First-principles data

| crystal | space group | method | volume [Å3/atom] |
|---|---|---|---|
| monoclinic hafnium tungstate (HfW2O8) | C2/c, no. 15 | r2SCANh | 12.7 |
| monoclinic Rh2PtO4 | P21/c, no. 14 | DFT (r2SCAN) | 11.1 |